Simulation summary

TiNbAu in No. 129, pressurized to 8 GPa
functional: SCAN+rVV10
mean atomic volume: 16.2 Å^3/atom